Calculated properties

DFT (r2SCAN) predicts that PdYAs (space group P63mc) has an average net Bader charge per Y atom of 1.80 e, an average net Bader charge per Pd atom of -0.79 e and an average net Bader charge per As atom of -1.01 e.

r²SCAN+U gives MnCuNaCl6 (space group P312) a μ_0M_s of 0.17 T and a spin polarization at EF of 100 %.

DFT (r2SCAN) predicts that AgGeF5 (space group C2/c) has an average net Bader charge per Ag atom of 0.86 e, an average net Bader charge per Ge atom of 2.80 e and an average net Bader charge per F atom of -0.73 e.

DFT (r2SCAN) predicts that Ga3Pt12Cr (space group P4/mmm) has a formation energy per atom of -0.42 eV atom⁻¹.